First-principles data

Task: estimate the DFT-r2SCAN result for Si_As in AlAs (charge -1).
Answer: d(Si–Al) for the 4 closest Al atoms 2.40 Å and k_stretch(Si–Al) for the 4 nearest Al atoms 7.5 eV/Å²